Simulation summary

formula & space group & theory & remark & highest zone-center phonon frequency [cm-1] \\
\hline
trigonal Ca3As2 & P-3m1 & DFT-PBEsol & without LO-TO splitting & 220 \\